First-principles data

Calculations on a (10-10)-oriented surface of hexagonal ZnV2N in P63/mmc, no. 194 (7.4 Å film) with HSE06 hybrid DFT (remark: doubtful: it includes the strain energy of another functional's geometry) yield a γ_surf of 2.65 J/m2.
Calculations on a (010)-oriented surface of orthorhombic Cu2BaTe2 in Pnma, no. 62 (6.6 Å film) with HSE06 hybrid DFT yield a γ_surf of 0.44 J/m2.
Calculations on a (100)-oriented surface of monoclinic Cu2Au5 in C2/c, no. 15 (12.6 Å film) with DFT (PBEsol) yield a γ_surf of 1.36 J/m2.
Calculations on a (10-10)-oriented surface of hexagonal Ni2Fe in P-62m, no. 189 (11.7 Å film) with DFT (PBEsol) yield a γ_surf of 2.45 J/m2.
With r2SCAN+D4, we obtain for a (110)-oriented surface of monoclinic Rb2TeO2F4 in C2/m, no. 12 (20.7 Å film) a γ_surf of 0.27 J/m2.
Calculations on a (111)-oriented surface of cubic Pd2P in Fm-3m, no. 225 (16.3 Å film) with PET-OMat-S (machine-learned potential) yield a γ_surf of 0.59 J/m2.
With DFT (PBEsol), we obtain for the (101) surface of V2Sn in I4/mmm (6.1 Å film) a γ_surf of 2.15 J/m2.
With SevenNet-l3i5 (machine-learned potential), we obtain for the (001) surface of Sr3SeTe2 in Immm (13.8 Å film) a γ_surf of 0.49 J/m2.
Calculations on a (100)-oriented surface of tetragonal Ni2MoSi2 in P4/mbm, no. 127 (16.8 Å film) with HISS (remark: doubtful: it includes the strain energy of another functional's geometry) yield a γ_surf of 2.80 J/m2.
Calculations on a (100)-oriented surface of orthorhombic Ga2InP2Sb in Imm2, no. 44 (8.1 Å film) with DFT (PBEsol) yield a γ_surf of 0.56 J/m2.
Calculations on a (100)-oriented surface of orthorhombic Zn3SSeTe in Imm2, no. 44 (8.1 Å film) with DFT (PBEsol) yield a γ_surf of 0.37 J/m2.
Calculations on a (010)-oriented surface of orthorhombic Ru2LaB2 in Fddd, no. 70 (9.1 Å film) with HSE03 (remark: doubtful: it includes the strain energy of another functional's geometry) yield a γ_surf of 2.05 J/m2.
With HISS, we obtain for a (100)-oriented surface of orthorhombic TiNb2HfO8 in Imm2, no. 44 (10.1 Å film) (remark: doubtful: it includes the strain energy of another functional's geometry) a γ_surf of 0.74 J/m2.
With HSE06 hybrid DFT, we obtain for a (100)-oriented surface of tetragonal Al2Ta3 in P4/mbm, no. 127 (13.8 Å film) (remark: doubtful: it includes the strain energy of another functional's geometry) a γ_surf of 2.97 J/m2.
With r2SCAN+SOC, we obtain for a (010)-oriented surface of monoclinic Ba2CN2I2 in C2/m, no. 12 (4.7 Å film) (remark: doubtful: it includes the strain energy of another functional's geometry) a γ_surf of 0.25 J/m2.
Calculations on the (110) surface of TiV2Cr in P4/mmm (8.3 Å film) with r2SCAN+rVV10 yield a γ_surf of 2.59 J/m2.